At the PET-OMat-S (machine-learned potential) level, the (110) surface plane of rock salt AlN (22.9 Å thick layer) shows a surface formation energy of 3.12 J/m^2.
According to PBE, the (11-20) surface plane of ordered Mg0.2Zn0.8S (R3m) (7.8 Å thick layer) has a surface formation energy of 0.41 J/m^2.